First-principles data

At the r2SCAN+rVV10 level, wurtzite-structure GaN containing 25 at.% beryllium and 25 at.% hafnium relative to total cations (fully relaxed Ga$_{24}$Be$_{12}$Hf$_{12}$N$_{48}$ supercell, one special quasi-random structure) shows an ECN(N) of 3.7 and a mean bond distance of N to its bonded neighbours of 1.919 angstrom. According to r2SCAN+rVV10, Si/C co-substituted wurtzite Al$_{0.75}$Sc$_{0.25}$N (8.33% of cation sites Si, 8.33% of anion sites C) (fully relaxed Al$_{32}$Sc$_{12}$Si$_{4}$C$_{4}$N$_{44}$ supercell, one special quasi-random structure) has an ECN(N) of 3.8, a mean bond distance of N to its bonded neighbours of 1.924 angstrom, an ECN(C) of 3.9 and a mean bond distance of C to its bonded neighbours of 1.926 angstrom. At the r2SCAN+rVV10 level, Gd-doped wurtzite Ga$_{0.75}$Sc$_{0.25}$N with Gd on 8.33% of cation sites (fully relaxed Ga$_{32}$Sc$_{12}$Gd$_{4}$N$_{48}$ supercell, one special quasi-random structure) shows an ECN(N) of 3.8 and a mean bond distance of N to its bonded neighbours of 1.998 angstrom. At the r2SCAN+rVV10 level, Y-doped wurtzite Al$_{0.75}$Sc$_{0.25}$N with Y on 16.7% of cation sites ((0001) film, ε$_{xx}$ = ε$_{yy}$ = -3%, single SQS cell (Al$_{28}$Sc$_{12}$Y$_{8}$N$_{48}$)) shows an ECN(N) of 3.6 and a mean bond distance of N to its bonded neighbours of 1.951 angstrom. According to r2SCAN+rVV10, rock salt GaN with Mg on 25% of the cation sites and Ti on 25% of the cation sites (stress-free, one quasi-random Ga24Mg12Ti12N48 cell) has an ECN(N) of 5.8 and a mean bond distance of N to its bonded neighbours of 2.113 angstrom. According to r2SCAN+rVV10, wurtzite-structure GaN containing 8.33 at.% magnesium and 4.17 at.% tantalum relative to total cations (fully relaxed Ga$_{42}$Mg$_{4}$Ta$_{2}$N$_{48}$ supercell, one special quasi-random structure) has an ECN(N) of 4.0 and a mean bond distance of N to its bonded neighbours of 1.954 angstrom. According to r2SCAN+rVV10, Ga-doped wurtzite Al$_{0.75}$Sc$_{0.25}$N with Ga on 16.7% of cation sites (fully relaxed Al$_{28}$Sc$_{12}$Ga$_{8}$N$_{48}$ supercell, one special quasi-random structure) has an ECN(N) of 3.8 and a mean bond distance of N to its bonded neighbours of 1.939 angstrom. According to r2SCAN+rVV10, wurtzite-structure AlN containing 16.7 at.% calcium and 16.7 at.% silicon relative to total cations (fully relaxed Al$_{32}$Ca$_{8}$Si$_{8}$N$_{48}$ supercell, one special quasi-random structure) has an ECN(N) of 3.3 and a mean bond distance of N to its bonded neighbours of 1.869 angstrom. According to r2SCAN+rVV10, layered hexagonal (held flat) Al0.75Sc0.25N with La on 12.5% of the cation sites (stress-free, one quasi-random Al30Sc12La6N48 cell) has an ECN(N) of 4.0 and a mean bond distance of N to its bonded neighbours of 2.023 angstrom. At the r2SCAN+rVV10 level, Y-doped wurtzite Al$_{0.67}$Sc$_{0.33}$N with Y on 8.33% of cation sites ((0001) film, ε$_{xx}$ = ε$_{yy}$ = +3%, single SQS cell (Al$_{28}$Sc$_{16}$Y$_{4}$N$_{48}$)) shows an ECN(N) of 3.8 and a mean bond distance of N to its bonded neighbours of 1.997 angstrom. According to r2SCAN+rVV10, rocksalt-structured GaN with 8.33% of its cation sites taken by Zn and 8.33% by Ti (fully relaxed Ga$_{40}$Zn$_{4}$Ti$_{4}$N$_{48}$ supercell, one special quasi-random structure) has an ECN(N) of 5.9 and a mean bond distance of N to its bonded neighbours of 2.108 angstrom. According to r2SCAN+rVV10, zinc blende AlN co-doped with 8.33% Ca and 8.33% Hf on the cation sites (fully relaxed Al$_{40}$Ca$_{4}$Hf$_{4}$N$_{48}$ supercell, one special quasi-random structure) has an ECN(N) of 3.7 and a mean bond distance of N to its bonded neighbours of 1.918 angstrom.